Computed values

HfTiS2 [P-6m2] by DFT (r2SCAN) => volume 16 Å³ per atom